Rh₉IrTi₂ (P4/mmm), neutral v_Ir center, 48-atom simulation cell, with respect to the elemental phases by hybrid DFT (HSE06) (remark: doubtful: it includes the strain energy of another functional's geometry) → formation energy 1.53 eV
PdTa₂S₆ (C2/m) by optB88-vdW → density of states within about 0.4 eV of the Fermi level 0.133 states/eV per atom